Calculated properties

compound & symmetry & case & theory & remark & result \\
\hline
β-Si3N4 & P63/m & B on Si's site next to C on N's site, on the N site with 3 Si neighbours at a mean 1.73 Å, net spin 1 μB at charge +1 and 0 μB at charge 0 & HSE & from an extrapolated curve; such values missed their lab check & Franck–Condon relaxation energy in charge state +1 after a vertical transition from charge state 0 1.82 eV; SHR in charge state +1, from the geometry of charge state 0 34 \\
β-Ga2O3 & C2/m & S on O's site next to a vacancy of Ga, on the Ga site with 4 O neighbours at a mean 1.84 Å and the O site with 3 Ga neighbours at a mean 1.91 Å, net spin 0 μB at charge -1 and 1 μB at charge -2, in a metastable form at charge -1 & r²SCAN & the same atoms are lower as another defect; a lower electronic state was found; one charge is never the lowest (negative U); from an extrapolated curve; such values missed their lab check & Franck–Condon relaxation energy in charge state -2 after a vertical transition from charge state -1 2.95 eV \\